Task: estimate the RPBE ΔSCF on r²SCAN+rVV10 geometries result for a surface W atom (bonded to H and 10 W, and to C and Pt of the adsorbate; 0.1 Å above the adsorbate-free surface's top heavy atom) beside reacted Pt(MeCp)Me3 (split into C8H13Pt (on W) and CH3 (on W)) on pristine W(110) (surface coverage 0.88 nm⁻²) (remark: its lab check passed, but had no case like this; other products may be lower).
Answer: BE(W 4f7/2) relative to the Fermi edge with single-line experimental calibration 31.34 eV and ΔBE(W 4f7/2) vs. the substrate peak -0.05 eV